First-principles data

ordered Ba0.5Sr0.5Cu2B2O6 [I422, tetragonal]; SCAN (remark: not the ground state; doubtful: it includes the strain energy of another functional's geometry); energy relative to the composition-weighted average of SrCu2B2O6 and BaCu2B2O6 in their I4/mcm forms: 1.587 meV per atom